{"compound": "bare (0001)-oriented ruthenium surface", "system": "C atom (bonded to H, 2 C and Ru; one of 6 alike) of intact adsorbed RuCp2, coverage 0.99 per nm²", "method": "r2SCAN+rVV10", "remark": "partly dissociated, with a bond stretched by over 18%; at best metastable, as a reacted form is lower", "bond length C-H [Å]": 1.08, "shortest bond length C-C [Å]": 1.43, "longest bond length C-C [Å]": 1.44, "bond length C-Ru [Å]": 2.20, "height above the adsorbate-free surface's top heavy atom [Å]": 3.3}
{"compound": "an isolated pair of neutral Rb and Ba atoms", "system": "lowest electronic state found, positive if the Ba end is positive", "method": "scalar-relativistic r2SCAN", "dipole moment (2.4 Å apart) [D]": -1.50, "dipole moment (2.6 Å apart) [D]": -1.77, "dipole moment (2.8 Å apart) [D]": -2.12, "dipole moment (3 Å apart) [D]": -2.46, "dipole moment (3.25 Å apart) [D]": -2.89, "dipole moment (3.5 Å apart) [D]": -3.29}